* slab model of the orthorhombic Pca21 Hf0.5Zr0.5O2 (011) surface (free-standing, 8 cation layers), polar axis c, Hf and Zr in alternate planes, with 1 H2O taken up on each face and 1 × (H⁺ taken off on the positive face and H⁺ added on the negative face) per 37 Å² cell: one-shot HSE06 on r²SCAN+rVV10 orbitals and geometries (remark: not checked against measurements; rough, as the bare film leaves this phase) energy change from the bare film (per cell, taking up H2O, negative if favorable) -2.239 eV
* slab model of the orthorhombic Pca21 ZrO2 (101) surface (free-standing, 12 cation layers), polar axis c, with 1 × (F⁻ added on the positive face and O replaced by F on the negative face) per 37 Å² cell: PBEsol on r²SCAN+rVV10 geometries (remark: not checked against measurements; rough, as the bare film leaves this phase) energy change from the bare film (per pair of charges put on the faces, taking up HF and giving off H2O, negative if favorable) -3.616 eV
* slab model of the orthorhombic Pca21 HfO2 (001) surface (free-standing, 2 cation layers), polar axis c, 1×2 cell, with 1 × (O²⁻ added on the positive face and O²⁻ taken off on the negative face) per 52 Å² cell, faces named by its polarization as cut: r²SCAN on r²SCAN+rVV10 geometries (remark: not checked against measurements; the film left that phase as it relaxed, and what it became depends on the search; rough, as the bare film leaves this phase) energy change from the bare film (per pair of charges put on the faces, negative if favorable) -0.065 eV